Calculated properties

Calculations on a (10-10) film of Hf6Sb2As (about 13 Å thick (on the ordered crystal's own axes), with Nb for the outermost Hf) with HISS yield a computed band gap of 0.00 eV.

With MS-PBEl, we obtain for the (110) surface plane of MnP-type PdSn (9.9 Å film) a computed band gap of 0.00 eV. In the lab, bulk PdSn (B31, Pnma) shows a band gap of 0 eV (a metal, no gap).

Calculations on Mo2Ti2V (R-3m) with r2SCAN meta-GGA yield a computed band gap of 0.00 eV.

Calculations on Cu2PdSn2 (P-6m2) with vdW-DF-cx yield a computed band gap of 0.00 eV.

Calculations on Co2NbTi2W (I4/mmm) with r2SCAN+rVV10 yield a computed band gap of 0.00 eV.

With DFT (PBEsol), we obtain for the (11-20) surface plane of AsS2Y3 (P-3m1) (7.9 Å film) a computed band gap of 0.00 eV.

Calculations on the (110) surface plane of La2STe2 (Cmc2_1) (8.7 Å film) with HSE06 hybrid DFT yield a computed band gap of 1.81 eV.

With HSE06 hybrid DFT, we obtain for the (100) surface plane of C3Nb2Ta (P4/nmm) (7.9 Å film) a computed band gap of 0.00 eV.

With HSE12s, we obtain for a (110) slab of NbPd2 (about 9 Å thick, with Ti for the outermost Nb) a computed band gap of 0.00 eV.

With r2SCAN meta-GGA, we obtain for the (001) surface of Co4InO8 (F-43m) (12.2 Å film) a computed band gap of 0.00 eV.

Calculations on C2CaCoFe (I-4m2) with HSE06 hybrid DFT yield a computed band gap of 0.00 eV.

With r2SCAN meta-GGA, we obtain for Sc6Co3AsP2 (C2) a computed band gap of 0.00 eV.

With r2SCAN meta-GGA, we obtain for the (11-20) surface of Ba2Zn2O2SeTe (P3m1) (10.5 Å film) a computed band gap of 2.43 eV.

With r2SCAN meta-GGA, we obtain for the (100) surface of BaNi2Si (Pmmn) (4.0 Å film) a computed band gap of 0.00 eV.

Calculations on the (0001) surface of VSn2 (P6222) (12.1 Å film) with DFT-LDA yield a computed band gap of 0.00 eV.

Calculations on Sc2Y3 (C2/c) with HISS yield a computed band gap of 0.00 eV.

Calculations on the (0001) surface plane of Al3Mo2V2 (R-3m) (6.1 Å film) with HSE06 hybrid DFT yield a computed band gap of 0.00 eV.

Calculations on AlIr2Mg2 (Immm) with v2-sregTM yield a computed band gap of 0.00 eV.

With DFT (PBEsol), we obtain for the (0001) surface plane of Al2Co3Ga2 (R-3m) (6.4 Å film) a computed band gap of 0.00 eV.

Calculations on Ga3Ir2Pd (P4/mmm) with r2SCAN meta-GGA yield a computed band gap of 0.00 eV.

With HSE06 hybrid DFT, we obtain for the (11-20) surface plane of CGe2Si7 (R3m) (5.6 Å film) a computed band gap of 0.00 eV.

Calculations on the (11-20) surface plane of AgOSeY (R-3m) (7.9 Å film) with HSE06 hybrid DFT yield a computed band gap of 2.03 eV.

With HSE12s, we obtain for Al4GaLa2Si (Amm2) a computed band gap of 0.00 eV.

With HSEsol, we obtain for MgO4SiZn (P2/m) a computed band gap of 5.33 eV.